First-principles data

hybrid DFT (HSE06) run on scandium aluminum nitride Sc9Al3N2 (P-3m1, #164), at 12 GPa finished: calculated band gap = 0.00 eV
DFT (LDA) run on potassium rhodium fluoride KRhF6 (R-3, #148), (10-10) plane strained biaxially by -2% finished: calculated band gap = 0.00 eV
AM05 run on Yb2NiPdSb2 (P-4m2) (remark: 4f moments left out) finished: net moment = 0.00 μB per atom
DFT (r2SCAN) run on intermetallic Nb2Re7 (P-3m1, #164) finished: density = 17.83 g/cm³, mean distance to the nearest neighbour = 2.674 Å, lattice constant a = 4.430 Å, lattice constant c = 8.160 Å, mean distance from the Nb site to its 8 nearest neighbours = 2.702 Å